Formula & Symmetry & Theory & Remark & Result & experimental value \\
\hline
Mg2Ru2O8ClF & Cm & r²SCAN & - & ρ 3.142 g/cc; average nearest-neighbor distance 1.808 Å; lattice parameter b 6.940 Å; unit-cell parameter c 8.499 Å; mean interatomic distance between fluorine and its 2 nearest neighbouring atoms 1.904 Å; mean interatomic distance between chlorine and its 2 nearest neighbouring atoms 2.422 Å & - \\
monoclinic HfTaWMo & Pm, no. 6 & r²SCAN & - & ρ 15.17 g/cc; average nearest-neighbor distance 2.768 Å; unit-cell edge length a 2.899 Å; lattice parameter b 4.561 Å; unit-cell parameter c 5.395 Å; conventional unit-cell parameter β 101.3 degrees & - \\
cubic Ta2WTi & Fm-3m, no. 225 & r²SCAN & - & ρ 14.43 g/cc; average nearest-neighbor distance 2.810 Å; unit-cell edge length a 6.488 Å; average distance from the Ti site to its 8 nearest neighbors 2.810 Å & - \\
orthorhombic V3TiC4 & Cmmm, no. 65 & GGA-PBEsol & - & ρ 5.746 g/cc; average nearest-neighbor distance 2.065 Å; unit-cell edge length a 5.885 Å; lattice parameter b 8.309 Å; unit-cell parameter c 2.940 Å; average distance from the V site to its 6 nearest neighbors 2.071 Å & - \\
cubic CuAlC4N4 & P-43m, no. 215 & r²SCAN & - & ρ 1.641 g/cc; average nearest-neighbor distance 1.313 Å; unit-cell edge length a 5.817 Å; average distance from the Al site to its 4 nearest neighbors 1.959 Å & - \\
tetragonal SrCuFeB2 & I-4m2, no. 119 & r²SCAN & - & ρ 5.350 g/cc; average nearest-neighbor distance 2.239 Å; unit-cell edge length a 3.629 Å; unit-cell parameter c 10.78 Å; average distance from the Cu site to its 4 nearest neighbors 2.011 Å & - \\
monoclinic SrCaYAgSe4 & P2/m, no. 10 & HSE & - & ρ 5.042 g/cc; average nearest-neighbor distance 2.916 Å; unit-cell edge length a 7.208 Å; lattice parameter b 4.211 Å; unit-cell parameter c 7.360 Å; conventional unit-cell parameter β 109.2 degrees & - \\
orthorhombic CuZnCl3 & Cmc21, no. 36 & rVV10 & - & ρ 3.516 g/cc; average nearest-neighbor distance 2.295 Å; unit-cell edge length a 3.679 Å; lattice parameter b 19.75 Å; unit-cell parameter c 6.117 Å; average distance from the Cu site to its 5 nearest neighbors 2.550 Å & - \\
rhombohedral BiYO3 & R-3, no. 148 & r²SCAN+D3(BJ) & - & ρ 7.551 g/cc; average nearest-neighbor distance 2.233 Å; unit-cell edge length a 6.010 Å; unit-cell parameter c 14.59 Å; average distance from the Y site to its 6 nearest neighbors 2.287 Å & - \\
MnIr7 & Fm-3m & r²SCAN & not the ground state & ρ 20.61 g/cc; average nearest-neighbor distance 2.712 Å; unit-cell edge length a 7.670 Å; average distance from the Mn site to its 12 nearest neighbors 2.712 Å & - \\
tetragonal ScRhNi2 & P4/mmm, no. 123 & r²SCAN & - & ρ 8.271 g/cc; average nearest-neighbor distance 2.631 Å; unit-cell edge length a 3.720 Å; unit-cell parameter c 3.848 Å; average distance from the Ni site to its 12 nearest neighbors 2.661 Å & - \\
monoclinic Cs4H4S2TeSe & Cm, no. 8 & HSE & - & ρ 3.146 g/cc; average nearest-neighbor distance 2.092 Å; unit-cell edge length a 10.10 Å; lattice parameter b 11.34 Å; unit-cell parameter c 8.266 Å; conventional unit-cell parameter β 115.9 degrees & - \\
monoclinic Y2SiC2N6 & C2/m, no. 12 & r²SCAN & - & ρ 3.554 g/cc; average nearest-neighbor distance 1.502 Å; unit-cell edge length a 14.20 Å; lattice parameter b 3.707 Å; unit-cell parameter c 5.588 Å; conventional unit-cell parameter β 93.80 degrees & - \\
cubic TlInPd2F6 & Fm-3m, no. 225 & r²SCAN & - & ρ 6.876 g/cc; average nearest-neighbor distance 2.313 Å; unit-cell edge length a 8.546 Å; mean interatomic distance between thallium and its 12 nearest neighbouring atoms 3.021 Å; mean interatomic distance between indium and its 12 nearest neighbouring atoms 3.021 Å & - \\
AlB2-type CaSi2 & P6/mmm & r²SCAN & - & ρ 2.623 g/cc; average nearest-neighbor distance 2.613 Å; unit-cell edge length a 4.038 Å; unit-cell parameter c 4.315 Å; average distance from the Ca site to its 12 nearest neighbors 3.176 Å & CaSi2 (C12, R-3m): density = 2.5 g/cm³ \\
monoclinic ordered Sc0.25In0.5Ga0.25N & C2/m, no. 12 & r²SCAN & - & ρ 7.196 g/cc; average nearest-neighbor distance 2.214 Å; unit-cell edge length a 10.58 Å; lattice parameter b 3.197 Å; unit-cell parameter c 5.544 Å; conventional unit-cell parameter β 99.73 degrees & - \\
GaSiS & R-3m & rev-vdW-DF2 & - & ρ 3.318 g/cc; average nearest-neighbor distance 2.359 Å; unit-cell edge length a 3.729 Å; unit-cell parameter c 32.38 Å; average distance from the Si site to its 4 nearest neighbors 2.334 Å & - \\
rhombohedral SnPb4Se4Te & R3m, no. 160 & r²SCAN+rVV10 & - & ρ 7.834 g/cc; average nearest-neighbor distance 3.067 Å; unit-cell edge length a 4.370 Å; average distance from the Pb site to its 6 nearest neighbors 3.094 Å & - \\
hexagonal ordered TiAgIn0.5Ga0.5 & P-6m2, no. 187 & r²SCAN & - & ρ 7.839 g/cc; average nearest-neighbor distance 2.692 Å; unit-cell edge length a 4.558 Å; unit-cell parameter c 5.840 Å; average distance from the Ag site to its 11 nearest neighbors 2.890 Å & - \\
tetragonal ScAu2NiB & P4/mmm, no. 123 & r²SCAN & - & ρ 11.19 g/cc; average nearest-neighbor distance 2.258 Å; unit-cell edge length a 4.347 Å; unit-cell parameter c 3.991 Å; average distance from the Au site to its 2 nearest neighbors 2.174 Å & - \\
tetragonal CuHg2GaS4 & I-4, no. 82 & r²SCAN & - & ρ 6.258 g/cc; average nearest-neighbor distance 2.363 Å; unit-cell edge length a 5.663 Å; unit-cell parameter c 10.97 Å; average distance from the S site to its 4 nearest neighbors 2.434 Å & - \\
orthorhombic PbSn2S3 & Immm, no. 71 & r²SCAN & - & ρ 5.937 g/cc; average nearest-neighbor distance 2.901 Å; unit-cell edge length a 4.144 Å; lattice parameter b 5.867 Å; unit-cell parameter c 12.44 Å; average distance from the S site to its 6 nearest neighbors 2.933 Å & - \\
orthorhombic Mn2OsSi & Pmmm, no. 47 & GGA-PBEsol & doubtful & ρ 11.41 g/cc; average nearest-neighbor distance 2.477 Å; unit-cell edge length a 2.892 Å; lattice parameter b 4.022 Å; unit-cell parameter c 4.107 Å; average distance from the Os site to its 8 nearest neighbors 2.494 Å & - \\
trigonal CsPbGaCl6 & P312, no. 149 & r²SCAN & - & ρ 3.248 g/cc; average nearest-neighbor distance 2.566 Å; unit-cell edge length a 7.015 Å; unit-cell parameter c 7.469 Å; average distance from the Ga site to its 6 nearest neighbors 2.387 Å & - \\